First-principles data

Substitutional platinum on the germanium site in alpha-quartz GeO₂ (sublattice concentration 1/9) was studied in GGA-PBEsol, where its calculated electronic gap between occupied and empty levels equals 0.458 eV. Within HSE, a neutral arsenic vacancy (site 3 of 4) in a sheet of SiAs₂ (48-atom supercell) is found to have a VBM depth below vacuum of 5.6 eV. Within GGA-PBEsol, the (101̄0) surface of hexagonal intermetallic PdZn₅ (P6̄2m, No. 189) (16.3 Å thick film) is found to have a γ_surf of 1.1 J/m². A (110) film of FeCoZn (about 10 Å thick, with Ir for the outermost Co) was studied in PBEsol+DMFT, where its largest long-lived d-shell local moment in the paramagnetic state equals 2.172 μ_B and its largest instantaneous d-shell moment m_inst equals 2.537 μ_B. Within r²SCAN, tetragonal intermetallic Ti₂TaSn (P4₂/mmc, No. 131) is found to have a density of electronic states g(E) within roughly 0.4 eV on either side of the Fermi level of 1.324 states/eV per atom. B substituting for N in Y4CNSe2 (P2/m) (1 in 4) was studied in GGA-PBEsol, where its density of electronic states g(E) within roughly 0.4 eV on either side of the Fermi level equals 0.199 states/eV per atom. Within PBEsol+DMFT, tetragonal intermetallic MgSc₂Ni (P4/mmm, No. 123) is found to have a largest long-lived d-shell local moment in the paramagnetic state of 0.080 μ_B, a largest instantaneous d-shell moment m_inst of 1.025 μ_B and a quasiparticle mass enhancement of 1.097. The (010) surface of Hg2Zn3S2Te3 (Imm2) (8.5 Å film) was studied in r²SCAN, where its EA equals 4.1 eV. Within BEEF-vdW, a (112̄0)-oriented film of ZnSnSbBi (approximately 9 Å thick, indexed in the ordered unit cell, with As on the outermost Bi sites) is found to have a calculated band gap of 0.2 eV. The (001) surface of monoclinic Ag₂SO₃ (P2₁/c, No. 14) (9.4 Å thick film) was studied in r²SCAN+D4, where its VBM depth below vacuum equals 6.2 eV. CoAg2Cu (R3m) was studied in HSE, where its density of electronic states g(E) within roughly 0.2 eV on either side of the Fermi level equals 0.283 states/eV per atom, its spin polarization around the Fermi energy equals -16.00 % and its maximum site-projected spin moment equals 1.963 μ_B. The (001) surface of tetragonal scandium iron silicide (ScFe₄Si₂) (P4₂/mnm, No. 136) (5.6 Å thick film) was studied in GGA-PBEsol, where its density of electronic states g(E) within roughly 0.2 eV on either side of the Fermi level equals 0.971 states/eV per atom, its spin polarization around the Fermi energy equals -20.67 % and its maximum site-projected spin moment equals 2.071 μ_B. Within optPBE-vdW, substitutional lithium on the copper site (4-fold site) in orthorhombic yttrium copper gallium germanide (Y₂Cu₃GaGe₄) (C222, No. 21) (sublattice concentration 1/9) (remark: doubtful: it includes the strain energy of another functional's geometry) is found to have a ΔE_sub of -0.7 eV. Within PET-OMAD-S (machine-learned potential), the (11-20) surface of Pd3AuSn6 (R-3m) (6.6 Å film) is found to have a γ_surf of 0.8 J/m². monoclinic intermetallic La₂Pd₇PtAl₆ (Pm, No. 6) was studied in GGA-PBEsol, where its R at 589 nm equals 60.70 %, its refractive index at 589 nm equals 1.434, its extinction coefficient κ (λ = 589 nm) equals 2.945, its refractive index at 193 nm equals 1.514 and its extinction coefficient κ (λ = 193 nm) equals 1.637. Within HSE, substitutional tin on the indium site (site 3 of 3) in trigonal intermetallic Au₅Ag₆In₃ (P3m1, No. 156) (16.7% Sn doping) is found to have a density of electronic states g(E) within roughly 0.4 eV on either side of the Fermi level of 0.234 states/eV per atom.